DFT results

[B2GP-PLYP-D3(BJ)//ωB97X-D3(BJ)] gas-phase dissociative electron attachment e⁻ + SiH3(Me-amd) → SiH3 + Me-amd⁻, Me-amd: N,N'-dimethylacetamidinato (remark: not checked against measurements): thermochemical threshold Eth(0 K) = 2.22 eV